First-principles data

Within HISS, interstitial Au in monoclinic HfO2 (space group P21/c) (net spin 1 μB at charge 0 and 0 μB at charge -1) (remark: one charge is never the lowest (negative U)) is found to have a generalised configuration coordinate offset ΔQ between the 0 and -1 charge states of 9.57 amu^½ Å and a max. atomic displacement, 0/-1 of 1.03 Å.